Simulation summary

When the elementary step Mo((CH3)3CN)2Cl2* → Mo((CH3)3CN)2Cl* + Cl* on an O-precovered (11.4 nm⁻²) Mo(110) slab (A = 1.75 nm²) is calculated with r2SCAN+rVV10//rev-vdW-DF2 (remark: the same calculation in rev-vdW-DF2 missed its lab check on clean surfaces' barriers; the layer rearranges into a higher form than its reference, and a lower one may exist; it may split as it lands; the layer has a lower arrangement that the search missed; the barrier may be too high, as the path starts above the reactants' lowest state), the ETS − EIS, with the adsorbed reactant as initial state is 1.02 eV.
We ran rev-vdW-DF2 on the reaction Ni(Me-amd)* → Ni* + Me-amd* on Si-terminated NiSi2(111) precovered with 15.6 Ni per nm² (1.15 nm² cell, Me-amd: N,N'-dimethylacetamidinate) (remark: this method missed its lab check on clean surfaces' barriers; the saddle has no imaginary mode on a rigid slab) and found that its ETS − EIS, with the adsorbed reactant as initial state is 0.48 eV and its ETS − E(separately adsorbed products) is 0.27 eV.